Simulation summary

bare monoclinic-phase ZrO2 (-111) substrate, S atom (in C4H9S; bonded to C, and to Zr of the surface; accepting an H bond from O) of reacted BuSH (split into C4H9S (on Zr) and H (on O)), adsorbed at a surface density of 0.75 × 10¹⁴ per cm² | r2SCAN ΔSCF on r2SCAN+rVV10 geometries (remark: its lab check passed, but had no case like this; other products may be lower) | BE(S 2p3/2) relative to E_vac of the surface prior to adsorption (single-line experimental calibration): 166.36 eV